First-principles data

When beta-WB (Cmcm) (+2.4% uniaxial strain along [010], other dimensions held) is calculated with DFT-r2SCAN, the N(E) within ~0.2 eV of E_F is 0.397 states/eV per atom, the avg. Fermi velocity v_F is 6.753 10⁵ m/s, the ΔE vs. the undeformed cell is 9.558 meV/atom and the uniaxial normal stress (compression negative) is 11.79 GPa.
When δ′-Ti2N (I41/amd) (-2% biaxial strain in the (100) plane) is calculated with SOGGA11, the N(E) within ~0.2 eV of E_F is 0.454 states/eV per atom, the ΔE vs. the undeformed cell is 12.48 meV/atom and the average of the two in-plane principal stresses (tension taken as positive) is -7.562 GPa.
We ran DFT-r2SCAN on AlNiRuNb (I-4m2) and found that its N(E) within ~0.2 eV of E_F is 0.608 states/eV per atom and its avg. Fermi velocity v_F is 2.450 10⁵ m/s.
We ran MS2 on AuSrAs (P-6m2) and found that its N(E) within ~0.2 eV of E_F is 0.250 states/eV per atom and its avg. Fermi velocity v_F is 3.860 10⁵ m/s.
When Ru2Si (P-62m) (on the lattice of Co2Si) is calculated with PBEsol+SOC, the N(E) within ~0.2 eV of E_F is 0.581 states/eV per atom.
When GaRh2Ta (I4/mmm) is calculated with vdW-DF-C09, the N(E) within ~0.2 eV of E_F is 0.396 states/eV per atom and the avg. Fermi velocity v_F is 3.392 10⁵ m/s.
When PdSr2 (I4/mmm) is calculated with DFT-PBEsol, the N(E) within ~0.2 eV of E_F is 0.614 states/eV per atom, the avg. Fermi velocity v_F is 3.810 10⁵ m/s, the G_VRH is 12.76 GPa, the Young's modulus (Voigt–Reuss–Hill average) is 32.64 GPa, the C11 is 59.52 GPa and the C12 is 9.92 GPa.
When Sb3Se2 (R-3m) (-2.4% biaxial strain in the (0001) plane) is calculated with r2SCAN+SOC, the N(E) within ~0.2 eV of E_F is 0.562 states/eV per atom and the average of the two in-plane principal stresses (tension taken as positive) is -1.631 GPa.